monoclinic HfO2, W–Ba complex (W_{Hf}–Ba_{Hf}), charge -1, spin 1/2, about C1 symmetry, nucleus: Hf with 7 O at 2.06 to 2.23 Å, 3.85 Å from the atom with the most spin | hybrid DFT (HSE06) (remark: hardly checked against measurements for such a metal; the isotropic part lacks core polarization) | A_iso(¹⁷⁷Hf) 17.5 MHz | ¹⁷⁷Hf anisotropic hyperfine parameter b (A∥ = a + 2b) 1.06 MHz